r2SCAN gives Cs<sub>2</sub>Te<sub>2</sub> [Pbam] a bulk modulus of 13 GPa.

r²SCAN+U gives WMnLi2O6 [R3] a bulk modulus of 157 GPa.

PBEsol gives Mg<sub>2</sub>Ni<sub>2</sub>H<sub>5</sub> [P4/mmm] a bulk modulus of 100 GPa.

r2SCAN gives Ba3Pd7C2 [R-3m] a bulk modulus of 88 GPa.

r²SCAN+U predicts that Ba<sub>2</sub>AlCr<sub>2</sub>F<sub>11</sub> [P3<sub>2</sub>] has a bulk modulus of 58 GPa.

r2SCAN predicts that Co<sub>2</sub>MnSi [Imm2] has a bulk modulus of 168 GPa.

r2SCAN gives Fe3Co4Si [I4/mmm] a bulk modulus of 209 GPa.

r²SCAN+rVV10 predicts that In<sub>3</sub>S [R-3m] has a bulk modulus of 45 GPa.